Calculated properties

SiO₂(101) (α-cristobalite, 4.9 single silanols/nm²), band of the antisymmetric Si-O stretch of O bonded to two Si (one mode per cell) at the reacting site after the step O-H* + SiH2I2 → O-SiH2I* + HI, computational cell 1.6 nm² in area
functional: r²SCAN+rVV10
remark: such values missed their lab check in r2SCAN+rVV10; the product may have lower forms
harmonic frequency: 1172 cm^-1
harmonic band position after H → D exchange: 1167 cm^-1

C on B's site beside C on N's site in free-standing monolayer h-BN
functional: rev-vdW-DF2
remark: the conduction band edge is a weakly bound state; such values missed their lab check
(+/0) CTL below the CBM: 4.79 eV